DFT results

## Rh3SiB [P21/m, #11]
r2SCAN meta-GGA results
mean Bader charge (Rh): -0.38 e
mean Bader charge (Si): 0.91 e
mean Bader charge (B): 0.25 e

## TaIrB3 [Cmcm, #63]
r2SCAN meta-GGA results
mean Bader charge (Ta): 1.62 e
mean Bader charge (Ir): -0.29 e
mean Bader charge (B): -0.44 e

## C12H16OSe2 [P-1]
r2SCAN+rVV10 results
mean Bader charge (C): 0.01 e
mean Bader charge (H): 0.05 e
mean Bader charge (O): -1.14 e
mean Bader charge (Se): 0.11 e

## YZrW4 [F-43m, #216]
r2SCAN meta-GGA results
mean Bader charge (Y): 1.57 e
mean Bader charge (Zr): 1.46 e
mean Bader charge (W): -0.76 e